* BaNb$_2$V$_2$O$_{11}$ (space group R$\bar{3}$m, rhombohedral), positive charge carriers (holes): r²SCAN with spin–orbit coupling maximum power factor per unit relaxation time (PF/τ) at 300 K 11 ×10¹⁰ W/(m K² s), maximum power factor per unit relaxation time (PF/τ) at 600 K 25 ×10¹⁰ W/(m K² s), maximum power factor per unit relaxation time (PF/τ) at 900 K 33 ×10¹⁰ W/(m K² s)